Calculated properties

Calculations on Ru_Ta in B1 tantalum carbide (1/16 substitution) with HSE06 hybrid DFT yield a near-Fermi-level density of states (DOS, window half-width ≈ 0.4 eV) of 0.259 states/eV per atom.
Calculations on Ni_Rh (next to 4 Mg, 6 Rh and 4 Ti) in MgTi₂Rh₃ (space group P4/mmm) (1/12 substitution) with OFR2 yield a near-Fermi-level density of states (DOS, window half-width ≈ 0.4 eV) of 0.817 states/eV per atom.
Calculations on Cᵢ⁰ in Hf₄Mn (space group I4/m) (supercell size: 25 atoms) with HSE06 hybrid DFT yield a near-Fermi-level density of states (DOS, window half-width ≈ 0.4 eV) of 0.598 states/eV per atom.
Calculations on Si₄GeCSn₂ (space group Pm) with DFT-LDA yield a near-Fermi-level density of states (DOS, window half-width ≈ 0.4 eV) of 0.159 states/eV per atom.
Calculations on a neutral Se vacancy (site 1 of 3) in PtPdTeSe3 (space group Pc) (24-atom cell) with DFT (PBEsol) yield a near-Fermi-level density of states (DOS, window half-width ≈ 0.4 eV) of 0.400 states/eV per atom.
With r2SCAN meta-GGA, we obtain for Mn substituting for Fe in EuFe4Sb12 (space group Im-3) (1 in 8) (remark: not the ground state; doubtful: the cells may be in different spin or electronic states, so their differences needn't come from the stated change) a near-Fermi-level density of states (DOS, window half-width ≈ 0.4 eV) of 0.523 states/eV per atom, a spin polarization P close to the Fermi level of 50.14 % and a total spin magnetic moment of the cell of 15.01 μB.
Calculations on HfZrTi₂As₂ (space group Cmcm) with AM05 yield a near-Fermi-level density of states (DOS, window half-width ≈ 0.4 eV) of 0.595 states/eV per atom.
Calculations on Re_Si (4-fold site) in Pt₂Si₃ (space group P6₃/mmc) (1/18 substitution) with rMS-RPBEl yield a near-Fermi-level density of states (DOS, window half-width ≈ 0.4 eV) of 0.339 states/eV per atom.
Calculations on MnFe₃B₄ (space group Pmm2) with HSE06 hybrid DFT yield a near-Fermi-level density of states (DOS, window half-width ≈ 0.4 eV) of 0.234 states/eV per atom, a spin polarization P close to the Fermi level of -24.78 % and a largest local spin magnetic moment μ_spin of 2.956 μB.
With r2SCAN meta-GGA, we obtain for MnFe₂PtNi₁₂ (space group I4/mmm) a near-Fermi-level density of states (DOS, window half-width ≈ 0.4 eV) of 0.722 states/eV per atom, a spin polarization P close to the Fermi level of -57.91 % and a largest local spin magnetic moment μ_spin of 3.782 μB.
With DFT-LDA, we obtain for In_Y in tetragonal yttrium disilicide (1/10 substitution) a near-Fermi-level density of states (DOS, window half-width ≈ 0.4 eV) of 0.446 states/eV per atom.
With TM, we obtain for Mn substituting for Fe in MgHfFe4 (space group F-43m) (1 in 16) a near-Fermi-level density of states (DOS, window half-width ≈ 0.4 eV) of 0.847 states/eV per atom, a spin polarization P close to the Fermi level of -1.44 %, a total spin magnetic moment of the cell of 22.93 μB and a largest local spin magnetic moment μ_spin of 1.751 μB.